A Ta atom (in C8H24N4Ta; bonded to 4 N, and to 3 Ru of the surface) of the adsorbed product of the step Ta(NMe2)5 → Ta(NMe2)4* + NMe2* on bare (0001)-oriented ruthenium surface (coverage = 0.99/nm2) was studied in r²SCAN ΔSCF on r²SCAN+rVV10 geometries (remark: not checked against measurements; the product may have lower forms; less sure for a transition metal in a compound), where its core-level Ta 4f7/2 binding-energy shift (relative to Ta bonded to 5 N in gaseous Ta(NMe2)5, after adding the adsorbate-free surface's work function) equals -0.35 eV, its initial-state part of the Ta 4f7/2 shift (relative to Ta bonded to 5 N in gaseous Ta(NMe2)5, after adding the adsorbate-free surface's work function) equals 2.10 eV and its final-state (screening) part of the Ta 4f7/2 shift (relative to Ta bonded to 5 N in gaseous Ta(NMe2)5, after adding the adsorbate-free surface's work function) equals -2.45 eV.